MACE-MPA-0 (machine-learned potential) predicts that SnMgSi$_{2}$O$_{7}$ in C2, #5 has a frequency of the lowest Γ-point optical mode (negative values denote imaginary frequencies) of 95.35 1/cm.
MACE-MPA-0 (machine-learned potential) predicts that Al6AsSb5 in Cm has a frequency of the lowest Γ-point optical mode (negative values denote imaginary frequencies) of 55.44 1/cm.
MACE-MPA-0+D3(BJ) (machine-learned potential) gives AlIn$_{5}$N$_{4}$P$_{2}$ in Cm, #8 a frequency of the lowest Γ-point optical mode (negative values denote imaginary frequencies) of 52.20 1/cm.
PET-OMAD-S (machine-learned potential) gives InGaAlP3 in Imm2 a frequency of the lowest Γ-point optical mode (negative values denote imaginary frequencies) of 67.72 1/cm.
DFT-PBE gives antiperovskite InSc$_{3}$N in Pm$\bar{3}$m, #221 (ε$_{biax}$ = -4.5% in the (001) plane, all other strains zero) a frequency of the lowest Γ-point optical mode (negative values denote imaginary frequencies) of 166.1 1/cm.
DFT-PBE predicts that a two-dimensional (2D) nanosheet of TaSTe (in-plane strain: +1%, biaxial) has a frequency of the lowest Γ-point optical mode (negative values denote imaginary frequencies) of 111.5 1/cm.
DFT-PBE predicts that BiLi$_{6}$CsO$_{6}$ in R$\bar{3}$m, #166 has a frequency of the lowest Γ-point optical mode (negative values denote imaginary frequencies) of 86.83 1/cm, an average high-frequency dielectric constant of 4.123 and a directionally averaged long-wavelength refractive index of 2.030.
DFT-PBE gives CdPb$_{2}$SeTe$_{2}$ in P$\bar{3}$m1, #164 a frequency of the lowest Γ-point optical mode (negative values denote imaginary frequencies) of 37.04 1/cm.
WC predicts that NbTaC$_{2}$ in P4/mmm, #123 (uniaxial strain ε = +0.75% along [110]) has a frequency of the lowest Γ-point optical mode (negative values denote imaginary frequencies) of 175.5 1/cm.
r²SCAN+D3(BJ) predicts that Li2AuAs in Fm-3m has a frequency of the lowest Γ-point optical mode (negative values denote imaginary frequencies) of 86.57 1/cm.
When unstrained SiO2 (quartz (amethyst), P3121) is measured, the size of the birefringence is 0.009 (single crystal). When unstrained SiO2 (quartz, P3121) is measured, the refractive index is 1.55 (visible range). When unstrained SiO2 (α-quartz, P3121) is measured, the electronic permittivity is 2.4. DFT-PBEsol predicts that α-quartz SiO$_{2}$ in P3$_{2}$21, #154 (ε$_{biax}$ = +3.6% in the (0001) plane, all other strains zero) has a frequency of the lowest Γ-point optical mode (negative values denote imaginary frequencies) of 88.98 1/cm, an average high-frequency dielectric constant of 2.388, a directionally averaged long-wavelength refractive index of 1.545 and a signed birefringence (n$_{ε}$ − n$_{ω}$) of -0.002.
GFN1-xTB (tight binding) predicts that NiPtCo$_{2}$Si$_{4}$ in Pm, #6 (remark: doubtful: it relaxed to a cell whose proportions differ from the given one's by over 8%) has a frequency of the lowest Γ-point optical mode (negative values denote imaginary frequencies) of 83.62 1/cm.